Calculated properties

compound & space group & theory & net spin moment [μB/atom] & measured \\
\hline
CrSeBr & C2/m & TPSSh & 1.00 & - \\
iron silicide FeSi & F-43m, No. 216 & GGA-PBEsol & 0.48 & FeSi (phase not stated): saturation moment per atom = 0.1 μB (5 K, disordered alloy, per Fe atom, magnetisation measurements) \\